| Formula | Symmetry | Case | Functional | a_iso(¹⁷O) [MHz] | Axial component of the ¹⁷O hyperfine tensor, (A∥ − A_iso)/2 [MHz] | Quadrupolar coupling constant χ of oxygen-17 [MHz] | Quadrupolar asymmetry parameter ηQ | net unpaired spin inside the atomic Voronoi polyhedron [electrons] | l = 1 component of the spin population in the atom's PAW sphere [electrons] |
|---|---|---|---|---|---|---|---|---|---|
| monoclinic HfO2 | P21/c | W on Hf's site next to Y on Hf's site, charge 0, spin 1/2, about C1 symmetry, nucleus: O with 1 W at 2.11 Å and 3 Hf at 2.17 to 2.27 Å, 2.11 Å from the atom with the most spin | HSE06 hybrid DFT | -0.31 | -4.86 | -2.40 | 0.26 | 0.036 | 0.011 |